First-principles data

With LDA, we obtain for a sheet of In2Si2P3Br3 (on the lattice of Al2Si2P3Br3) (remark: doubtful) an EA of 4.45 eV. With rVV10, we obtain for C6H5PO3 in P21/m, #11 (P = 1 GPa) (remark: doubtful) an electron effective mass m* of 1.97 mₑ.